First-principles data

DFT (PBEsol) run on hydroxyl-covered (0001) face of alpha-Al2O3 with 15.3 bridged OH groups/nm², band of the rock of CH3 bonded to Al (the 2nd highest in wavenumber of 3 such; 4 modes per cell) at the reacting site after the step O-SiMe3* + Al2Me6 → O-Al2Me5* + SiMe4 (earlier: SiMe3(NMe2) binds at O-H and loses NMe2 as HNMe2), A_cell = 1.4 nm² (remark: such values missed their lab check in r2SCAN+rVV10; the product may have lower forms) finished: harmonic wavenumber (intensity-weighted mean) = 714 cm-1
optB88-vdW//rev-vdW-DF2 run on dissociation RuF5* → RuF4* + F* on the mixed Ru/Si-terminated RuSi(110) surface (CsCl structure) precovered with 3.1 N(CH3)2 per nm², lateral cell area: 0.97 nm² (remark: the same calculation in rev-vdW-DF2 missed its lab check on clean surfaces' barriers; the saddle has no imaginary mode on a rigid slab) finished: energy of the transition state relative to the gas-phase reactant = -4.55 eV
r2SCAN+rVV10 run on silicon (amorphous, hydrogenated, 10 at.% H, cell formula H12Si108), reaction Si-Si + HCl → Si-Cl + H-Si of one molecule with one Si-Si bond, typical-bond average, N = 2 (remark: barely checked against measurements; a learned potential made the glass; probably about 0.2 eV too low, to judge by coupled cluster on molecules; many such bonds gave no path; the molecule may have easier ways to react; at some sites the attacked bond doesn't fully break) finished: activation barrier (from the molecule's lowest state beside the bond) = 0.19 eV
PBEsol on HSE06 geometries run on rutile GeO2 (P42/mnm), F on O's site next to N on O's site, charge +1, spin 1/2, about C2v symmetry, nucleus: O with 3 Ge at 1.88 to 1.92 Å, 2.7 Å from the atom with the most spin, mean of 4 alike finished: isotropic ¹⁷O hyperfine coupling a = -0.98 MHz, axial ¹⁷O hyperfine coupling b (A∥ = a + 2b) = -3.94 MHz, quadrupole coupling eQVzz/h of ¹⁷O = 7.29 MHz, net spin on the atom (in its Voronoi cell) = 0.020 electrons
DFT (r2SCAN) run on aluminum substituted for nickel at the (111) twin boundary in MnP-structured NiSi, solute concentration per unit boundary area: 0.88 nm⁻² (remark: not checked against measurements) finished: segregation energy from the same sort of site in bulk NiSi (negative if bound) (most stable site) = -1.33 eV
r2SCAN+rVV10 run on a free-standing (001) film of 6 cation layers cut from monoclinic (P21/c) Hf0.5Zr0.5O2, Hf and Zr in alternate planes, 2×1 cell, bare, doped with 1 Ba for Hf and 1 O vacancy per 53 Å² cell, dopants in the middle layers (remark: not checked against measurements; its sign can depend on which middle layer the dopants took) finished: change on doping in the vacuum-level step (face with the higher vacuum level before doping minus face with the lower vacuum level before doping) = -0.60 eV
LAK + Landauer transport run on carbon interstitial in an asymmetric Σ27 CSL boundary of fcc iridium, misorientation angle 35.4°, boundary planes (1 -4 1)/(-11 -4 5), site 105 of 148, sorted from most to least stable with an ML potential, 1.06 solute atoms nm⁻² (remark: the same calculation in r2SCAN missed its lab check on pure metals' clean boundaries) finished: specific resistance added to the clean boundary's = 0.066 fΩ m², specific resistance = 0.715 fΩ m², mean electron reflection probability (incident from the (1 -4 1) grain) = 59.3 %, mean electron reflection probability (incident from the (-11 -4 5) grain) = 58.5 %, Landauer conductance per area = 0.8235 ×10¹⁵ S/m²
hybrid DFT (HSE06) run on near-interface La_Si in SiO2/4H-SiC (polar faces), in 4H-SiC, 0.9 Å from C-face SiO2/4H-SiC(000-1) interface 2, site coordinated by 4 C (remark: one site in one model; includes a wider rearrangement of the stack; not converged with the cell's size; its depth differs with its charge) finished: transition level above valence band of 4H-SiC (-1/-3) = 2.38 eV, transition level below conduction band of 4H-SiC (-1/-3) = 0.75 eV, transition level above valence band of amorphous SiO2 (-1/-3) = 4.74 eV, transition level below conduction band of amorphous SiO2 (-1/-3) = 2.73 eV
DFT (r2SCAN) run on amorphous In2O3, O atom (bonded to 4 In at 2.09 to 2.27 Å), defect-free, quenched sample 5 (remark: such values missed their lab check; a learned potential made the glass) finished: quadrupole coupling C_Q of ¹⁷O = 2.98 MHz, field-gradient asymmetry η = 0.74
hybrid DFT (HSE06) run on Ge-I, Co_{Ge}, at the measured lattice, charge 0, spin 1/2, about C3v symmetry, nucleus: Co with 4 Ge at 2.35 to 2.38 Å, part of the defect and with the most spin (remark: transition-metal guests' couplings missed their lab check; may be spin-contaminated; the orbital term is left out, and may be large) finished: isotropic ⁵⁹Co hyperfine coupling a = -127 MHz, axial ⁵⁹Co hyperfine coupling b (A∥ = a + 2b) = 44.2 MHz
DD-PBE0 on HSE06 geometries run on 3C-SiC (F-43m), B on C's site next to B on C's site, 3C polytype, charge +1, spin 1/2, about Cs symmetry, nucleus: Si with 3 C at 1.88 to 1.89 Å and 1 B at 1.96 Å, 1.96 Å from the atom with the most spin, mean of 2 alike (remark: probably depends on the cell's size; the isotropic part lacks core polarization) finished: isotropic ²⁹Si hyperfine coupling a = 10.5 MHz, axial ²⁹Si hyperfine coupling b (A∥ = a + 2b) = -4.02 MHz
CCSD(T)//ωB97X-D3(BJ) run on the gas-phase dissociative ionization e⁻ + InMe3(NCMe) → InMe3 + MeCN⁺ + 2 e⁻, NCMe: acetonitrile (remark: not checked against measurements) finished: thermochemical threshold energy at 0 K = 12.62 eV
hybrid DFT (HSE06) run on monoclinic HfO2 (P21/c), In on Hf's site next to Y on Hf's site, charge -1, spin 1/2, about C1 symmetry, nucleus: O with 2 Hf at 2.10 to 2.13 Å and 1 In at 2.50 Å, with the most spin (remark: this charge is never the stable one) finished: principal ¹⁷O hyperfine value (smallest in size) = 76.1 MHz, principal ¹⁷O hyperfine value (middle in size) = 77.2 MHz, principal ¹⁷O hyperfine value (largest in size) = -283 MHz, core-polarization part of the isotropic ¹⁷O hyperfine coupling = 102 MHz
DFT (r2SCAN) run on Mg diffusion along the Σ11 (113)[1-10] symmetric tilt grain boundary in fcc Al (remark: this method missed its lab check) finished: segregation energy from its most stable site in bulk Al (negative if bound) = -0.14 eV
PBEsol ΔSCF on r2SCAN+rVV10 geometries run on adsorbate-free Rh(111), S atom (in CH3S; bonded to C, and to 3 Rh of the surface) of reacted MeSH (split into CH3S (on Rh) and H (on Rh)), surface concentration Γ = 1.01 nm⁻² (remark: its lab check passed, but had no case like this; other products may be lower) finished: core-level S 2p3/2 binding energy (from the Fermi level, calibrated to one measured line) = 163.08 eV
hybrid DFT (HSE06) run on rutile (TiO2), H_{i}-Al_{Ti} pair, charge +1, spin 1/2, about C1 symmetry, nucleus: Al with 6 O at 1.87 to 1.96 Å, part of the defect, 1.94 Å from the atom with the most spin finished: quadrupole coupling eQVzz/h of ²⁷Al = -1.83 MHz, field-gradient asymmetry η = 0.49, net spin on the atom (in its Voronoi cell) = -0.006 electrons, net s spin on the atom (in its PAW sphere) = -0.002 electrons, net p spin on the atom (in its PAW sphere) = -0.004 electrons, net d spin on the atom (in its PAW sphere) = -0.001 electrons
PBEsol ΔSCF on r2SCAN+rVV10 geometries run on adsorbate-free W(110), N atom (in C4H12N2Ti; bonded to 2 C and Ti, and to W of the surface) of the adsorbed product of the step Ti(NMe2)3* → Ti(NMe2)2* + NMe2* (earlier: Ti(NMe2)4 dissociates at its bond to NMe2), surface concentration Γ = 0.88 nm⁻² (remark: its lab check passed, but had no case like this; the product may have lower forms) finished: core-level N 1s binding energy (from the Fermi level, calibrated to one measured line) = 398.65 eV
DFT (r2SCAN) run on tetragonal MoSi2 (I4/mmm, tetragonal), vacancy-mediated iron diffusion, substitutional on the Mo site, paired with V_Mo (remark: this method missed its lab check; may not be converged with the cell's size; an upper bound) finished: activation energy of diffusion at a fixed vacancy concentration = 6.22 eV
harmonic transition-state theory on optB88-vdW//rev-vdW-DF2 run on the reaction SiHCl3* → SiCl3* + H* on Si-terminated CoSi2(111) precovered with 1.3 iPr-amd per nm², 1.49 nm² cell, iPr-amd: N,N'-diisopropylacetamidinate (remark: the same calculation in rev-vdW-DF2 missed its lab check on clean surfaces' barriers; may be too fast, as any rise to the separated fragments isn't counted) finished: log10 of the forward rate constant in s⁻¹ (200 °C) = 4.1, log10 of the forward rate constant in s⁻¹ (300 °C) = 5.6, log10 of the forward rate constant in s⁻¹ (400 °C) = 6.7, log10 of the reaction probability per collision from the gas (300 °C, if the layer doesn't block it) = -5.8
DFT (r2SCAN) run on zircon-type ZrSiO4, V_{O}-V_{O} pair, charge state -2 (remark: the vacancy's electrons may be shared out unevenly) finished: Bader charge of O (one atom 4.1 Å from the defect's centre) = -1.49 e, Bader charge of O (one atom 4.2 Å from the defect's centre) = -1.49 e
r2SCAN+rVV10 run on 2×1-reconstructed (100) face of silicon with one hydrogen atom chemisorbed on every dimer atom, band of the skeletal bend at N bonded to two C and Hf (mixed with the skeletal bend at Hf bonded to three N and Si; the 2nd highest in wavenumber of 3 such; one mode per cell) at the reacting site after the step Si-H* + Hf(NEt2)4 → Si-Hf(NEt2)3* + HNEt2, A_cell = 1.2 nm² (remark: the product may have lower forms) finished: share of the named motion in the band = 41 %
PBE0-D3(BJ)/SMD//B3LYP-D4 run on aqueous-phase Si–N bond cleavage of Si(SiH3)2(NH2)–NHSiH3 (Si-rich nitride cluster) by HF, associative pathway, 3 additional explicit waters, etchant concentration 1 mol/L (remark: this method missed its lab check; the change with temperature is unreliable; probably overstates the barrier, as another protonated group would leave first; a lower path may exist; ωB97M-V's Si-N barriers are far below those from measured etch rates) finished: log10 of the Eyring rate per bond in s⁻¹ (80 °C, 1 mol/L of etchant) = 3.6
r2SCAN+rVV10//rev-vdW-DF2 run on MoCl4* → MoCl3* + Cl* on Mo(321) already carrying 12.6 × 10¹⁴ NH/cm², lateral cell area: 1.11 nm² (remark: the same calculation in rev-vdW-DF2 missed its lab check on clean surfaces' barriers) finished: energy of the transition state less that on the clean surface, both relative to the gas = 2.24 eV
ωB97X-D3(BJ) run on the gas-phase oxidative addition NiCl2 + HI → NiHCl2I (remark: spin-contaminated; a species has a lower, rearranged form) finished: I-H distance (broken bond, in the product) = 4.03 Å, I-H Mayer bond order (broken bond, in the product) = 0.04, Ni-I distance (new bond in the product) = 2.63 Å, Ni-I Mayer bond order (new bond in the product) = 0.47, Ni-H distance (new bond in the product) = 1.42 Å, Ni-H Mayer bond order (new bond in the product) = 0.77
DD-PBE0 run on Cl_O defect in a-In-Zn-O (In/Zn = 1/2), O site, originally CN = 4 with r(Zn–O) = 1.96, 2.03 Å and r(In–O) = 2.06, 2.46 Å (remark: a learned potential made the glass; not checked against measurements; one site in one model; includes a lasting rearrangement of the glass) finished: reaction energy of filling the O vacancy (negative if favourable) (from ½Cl2, charge 0 when empty and +1 when filled, Fermi level at the conduction band minimum) = -1.21 eV
HSE06 ΔSCF on r2SCAN geometries run on amorphous In-Ga-Zn oxide (In:Ga:Zn = 2:1:3), Ga atom (neighbours O at 1.81, 1.82, 1.87 and 1.90 Å; nearest metal Zn at 2.80 Å), defect-free, quenched sample 5 (remark: not checked against measurements; a learned potential made the glass) finished: core-level Ga 2p binding-energy shift (relative to its element's mean in the defect-free film) = 0.19 eV
r2SCAN-D4//ωB97X-D3(BJ) run on gas-phase oxygen transfer Rh(MeCp) + N2O → RhO(MeCp) + N2 (remark: the same calculation in ωB97M-V missed its lab check on transition metals' reaction enthalpies) finished: reaction enthalpy at 298 K = -288.4 kJ/mol
LDA on r2SCAN+rVV10 geometries run on MFM capacitor of tetragonal (P4mm) PbZr0.5Ti0.5O3 (001) with its Rh-terminated RhAl(001) top and bottom electrodes shorted, 16 cation planes thick, ending in (Zr,Ti)O2 below and PbO above, ordered alloy, CsCl-type RhAl strained to fit the film, abrupt single-domain model, polarized away from the top interface (remark: the same calculation in HSE06 missed its lab check; the electrode is strained by up to 5.2%; a band edge is near the Fermi level in r2SCAN+rVV10, so carriers may spill into the film) finished: electron barrier (interface that the polarization points away from) = 1.34 eV, electron barrier (interface that the polarization points toward) = -0.15 eV, hole barrier (interface that the polarization points away from) = 1.02 eV, hole barrier (interface that the polarization points toward) = 2.51 eV
r2SCAN on HSE06 geometries run on zinc blende GaAs, Sn_{Ga}-O_{As} pair, charge +1, spin 1/2, about C3v symmetry, nucleus: As with 4 Ga at 2.45 to 2.46 Å, 6.26 Å from the atom with the most spin, mean of 3 alike (remark: this charge is never the stable one; the isotropic part lacks core polarization; in a test radical the isotropic part was over 25% off the all-electron value) finished: isotropic ⁷⁵As hyperfine coupling a = 24.2 MHz, axial ⁷⁵As hyperfine coupling b (A∥ = a + 2b) = 8.36 MHz
r2SCAN+rVV10 run on amorphous GeSe2 network, one NH3 molecule, at the migration bottleneck of one glass model, centred 2 Å from the nearest atom before gas insertion, tightest contact 2.40 Å from guest H to host Se (remark: not checked against measurements; a learned potential made the glass; a lower path may be missing; counted from a lower form of the glass; the top is approximate, as no saddle converged) finished: barrier to diffusion (highest point of the easiest path through the glass, relative to the lowest site) = 0.96 eV
DFT (r2SCAN) run on In-Zn-O in the amorphous phase (In:Zn at. ratio 2:1), In atom (bonded to 6 O; 3.93 Å from the defect) at interstitial H (charge -1; as H on metal; nearest metals In at 1.8 Å, In at 2.1 Å, In at 2.4 Å, Zn at 3.0 Å and Zn at 3.1 Å) (remark: not checked against measurements; a learned potential made the glass; usually not the lowest form at this charge; without the cell's charged background, about 0.2 eV higher per unit of positive charge; with the core hole its sign may differ) finished: initial-state In 1s binding-energy shift (relative to its element's mean in the defect-free film) = -1.06 eV, initial-state In 1s binding-energy shift (relative to the same atom without the defect) = -0.30 eV
DFT (r2SCAN) run on cubic ZnSe, V_{Zn}-V_{Se} pair, lowest-energy configuration for each charge state (remark: not checked against measurements) finished: relaxation volume (charge +1, Fermi level at the valence band top) = 4.2 Å³, relaxation volume (charge +1, Fermi level at the conduction band bottom) = 14.7 Å³, slope of the formation energy with tensile biaxial strain in the (001) plane (charge +1, Fermi level at the valence band top, minimum over orientations) = -37 meV/%, slope of the formation energy with tensile biaxial strain in the (001) plane (charge +1, Fermi level at the valence band top, maximum over orientations) = -2 meV/%, slope of the formation energy with tensile strain under uniaxial stress along [110] (charge +1, Fermi level at the valence band top, minimum over orientations) = -31 meV/%, slope of the formation energy with tensile strain under uniaxial stress along [110] (charge +1, Fermi level at the valence band top, maximum over orientations) = 9 meV/%